DFT results

| Crystal | Space group | lab value | Functional | Result |
|---|---|---|---|---|
| rhombohedral Ra3Ge2Po6 | R-3c | - | DFT-r2SCAN | theoretical density 7.02 g/cm^3; energy above the lowest-energy combination of other phases 28 meV atom⁻¹; cohesive energy 3.24 eV/atom |
| HfMo6S14I4Br2Cl6 | C2/m | - | r²SCAN+rVV10 | theoretical density 3.96 g/cm^3; energy above the lowest-energy combination of other phases 22 meV atom⁻¹; cohesive energy 4.01 eV/atom |
| C40 VSi2 | P6222 | density 4.71 g/cm³ (CrSi2 type, X-ray density) | DFT-r2SCAN | theoretical density 4.75 g/cm^3; energy above the lowest-energy combination of other phases -115 meV atom⁻¹; cohesive energy 5.13 eV/atom; DOS at E_F 0.52 per eV per atom |
| SbAsO4 | Pnma | - | DFT-r2SCAN | theoretical density 4.58 g/cm^3; energy above the lowest-energy combination of other phases 33 meV atom⁻¹; cohesive energy 4.15 eV/atom |
| tetragonal KRh4Zn2As2 | P4/mmm | - | DFT-r2SCAN | theoretical density 7.64 g/cm^3; cohesive energy 4.00 eV/atom; DOS at E_F 0.382 per eV per atom |
| trigonal GeSe2 | P-3m1 | GeSe2 (amorphous): density 4.22 g/cm³; GeSe2 (phase not stated): cohesive energy 3.14 eV per atom (heats of formation) | r²SCAN+rVV10 | theoretical density 5.55 g/cm^3; energy above the lowest-energy combination of other phases 122 meV atom⁻¹; cohesive energy 3.32 eV/atom |
| SrGeO3 | Pm-3m | SrGeO3 (triclinic, P-1): density 4.47 g/cm³ (direct density measurement) | DFT-r2SCAN | theoretical density 6.29 g/cm^3; energy above the lowest-energy combination of other phases 84 meV atom⁻¹; cohesive energy 5.28 eV/atom |
| trigonal Rb4Y2CdHfO8 | P312 | - | r²SCAN+rVV10 | theoretical density 6.03 g/cm^3; energy above the lowest-energy combination of other phases 10 meV atom⁻¹; cohesive energy 5.37 eV/atom |
| monoclinic Si15O8N14 | Pc | - | DFT-r2SCAN | theoretical density 2.83 g/cm^3; energy above the lowest-energy combination of other phases 27 meV atom⁻¹; cohesive energy 6.13 eV/atom |
| rhombohedral LuAlO3 | R3c | LuAlO3 (perovskite, Pnma): density 8.34 g/cm³ (single crystal) | DFT-r2SCAN | theoretical density 8.30 g/cm^3; energy above the lowest-energy combination of other phases 60 meV atom⁻¹; cohesive energy 6.85 eV/atom |
| trigonal Sc4Hf4Hg3PbB12 | P3m1 | - | DFT-r2SCAN | theoretical density 9.64 g/cm^3; energy above the lowest-energy combination of other phases 59 meV atom⁻¹; cohesive energy 5.81 eV/atom; DOS at E_F 0.33 per eV per atom |
| cubic InSi23 | Pm-3n | - | DFT-r2SCAN | theoretical density 2.37 g/cm^3; energy above the lowest-energy combination of other phases 118 meV atom⁻¹; cohesive energy 4.46 eV/atom; DOS at E_F 0.19 per eV per atom |
| rhombohedral SrLa7Zr6N14 | R-3 | - | DFT-r2SCAN | theoretical density 7.08 g/cm^3; energy above the lowest-energy combination of other phases 38 meV atom⁻¹; cohesive energy 6.32 eV/atom; DOS at E_F 0.22 per eV per atom |
| triclinic AgFe2SnSe6 | P-1 | - | DFT-PBEsol | theoretical density 7.38 g/cm^3; DOS at E_F 0.37 per eV per atom |
| monoclinic NaReN2 | P2_1/m | - | DFT-r2SCAN | theoretical density 9.17 g/cm^3; energy above the lowest-energy combination of other phases 233 meV atom⁻¹; cohesive energy 4.78 eV/atom; DOS at E_F 0.19 per eV per atom |
| Sr7Cu16ZnO24 | P1 | - | DFT-r2SCAN | theoretical density 5.53 g/cm^3; energy above the lowest-energy combination of other phases 43 meV atom⁻¹; cohesive energy 4.46 eV/atom |
| monoclinic RaCd18Zn17Se35S | Cm | - | HSEsol | theoretical density 5.58 g/cm^3; energy above the lowest-energy combination of other phases 34 meV atom⁻¹ |
| Hf3Ti9Sn6C8 | Pm | - | DFT-r2SCAN | theoretical density 7.65 g/cm^3; cohesive energy 6.26 eV/atom; DOS at E_F 0.342 per eV per atom |
| orthorhombic FeGa | Pnma | - | DFT-r2SCAN | theoretical density 8.00 g/cm^3; energy above the lowest-energy combination of other phases 86 meV atom⁻¹; cohesive energy 3.79 eV/atom; DOS at E_F 0.50 per eV per atom |
| MgSn(BO3)2 | R-3 | - | DFT-r2SCAN | theoretical density 4.51 g/cm^3; energy above the lowest-energy combination of other phases -22 meV atom⁻¹; cohesive energy 5.95 eV/atom |
| triclinic Sn7GeW8O33 | P1 | - | r²SCAN+U | theoretical density 7.21 g/cm^3 |
| 1T-SiTe2 | - | SiTe2 (CdI2 type, P-3m1): density 4.39 g/cm³ (pycnometry) | r²SCAN+D4 | theoretical density 5.58 g/cm^3; energy above the lowest-energy combination of other phases 131 meV atom⁻¹; DOS at E_F 0.49 per eV per atom |
| trigonal Tl23Ga(P2O7)6 | P31m | - | DFT-r2SCAN | theoretical density 7.41 g/cm^3; energy above the lowest-energy combination of other phases 24 meV atom⁻¹; cohesive energy 4.49 eV/atom |
| hexagonal Ta2Co3Al | P6_3/mmc | - | DFT-r2SCAN | theoretical density 11.86 g/cm^3; energy above the lowest-energy combination of other phases 156 meV atom⁻¹; cohesive energy 5.86 eV/atom; DOS at E_F 0.74 per eV per atom |
| orthorhombic HgBe2Te3 | Cmc2_1 | - | r²SCAN+rVV10 | theoretical density 6.46 g/cm^3; energy above the lowest-energy combination of other phases 14 meV atom⁻¹; cohesive energy 3.02 eV/atom |
| tetragonal Ba2Sr2GeTe2 | I-4 | - | r²SCAN+rVV10 | theoretical density 5.04 g/cm^3; cohesive energy 3.92 eV/atom |
| Mg4SnAs4 | P-43m | - | r²SCAN+rVV10 | theoretical density 3.77 g/cm^3; energy above the lowest-energy combination of other phases 192 meV atom⁻¹; cohesive energy 2.97 eV/atom; DOS at E_F 0.17 per eV per atom |
| tetragonal Cu3VO4 | I-42m | - | r²SCAN+U+rVV10 | theoretical density 5.59 g/cm^3; energy above the lowest-energy combination of other phases 78 meV atom⁻¹ |
| Ca2MnAl2GeSi2 | P3m1 | - | DFT-r2SCAN | theoretical density 3.03 g/cm^3; energy above the lowest-energy combination of other phases 138 meV atom⁻¹; cohesive energy 3.82 eV/atom; DOS at E_F 0.14 per eV per atom |
| orthorhombic YBiAl2O6 | Pmn2_1 | - | DFT-r2SCAN | theoretical density 7.07 g/cm^3; energy above the lowest-energy combination of other phases 53 meV atom⁻¹; cohesive energy 6.00 eV/atom |
| hexagonal Tl3PO4 | P6_3 | - | r²SCAN+rVV10 | theoretical density 7.90 g/cm^3; energy above the lowest-energy combination of other phases -184 meV atom⁻¹; cohesive energy 4.45 eV/atom |
| cubic Na6O(SO4)2 | Fm-3m | - | r²SCAN+rVV10 | theoretical density 2.62 g/cm^3; energy above the lowest-energy combination of other phases -10 meV atom⁻¹; cohesive energy 4.18 eV/atom |